DFT results

RuTe2 [Pa-3], +2% biaxial strain in the (001) plane
functional: PET-OMat-S (machine-learned potential)
min. optical phonon freq. at Γ (imag. as negative): 88.28 1/cm